Computed values

Compound & Symmetry & Method & Result \\
\hline
monoclinic Rb8At3Br4 & No. 12 & r2SCAN+rVV10 & Rb 4p electron count per atom (filled states) 6.0; occupied Rb 4p band centre relative to EF -13.26 eV; At 6p electron count per atom (filled states) 5.7; occupied At 6p band centre relative to EF -4.10 eV; Br 4p electron count per atom (filled states) 5.8; occupied Br 4p band centre relative to EF -4.67 eV \\
CsCl-type SmCd & Pm-3m & r2SCAN meta-GGA & shortest Sm–Cd distance 3.28 Å \\
tetragonal RaAc2PtO5 & No. 127 & r2SCAN meta-GGA & calculated smallest same-k valence-to-conduction gap with SOC 2.86 eV \\
orthorhombic K2HBr & No. 62 & r2SCAN with spin–orbit coupling & electronic band gap at the r2SCAN+SOC level 4.13 eV \\